r²SCAN predicts that L12 LuAl3 has an E_f of -0.45 eV atom⁻¹.
r²SCAN predicts that barium scandium oxide (Ba2Sc2O5) (space group Pbam) has an E_f of -3.42 eV atom⁻¹.
GGA-PBEsol gives PtAsS (space group P2_13) an E_f of -0.44 eV atom⁻¹.
r²SCAN gives Pb2HfTiO6 (space group I4mm) an E_f of -2.64 eV atom⁻¹.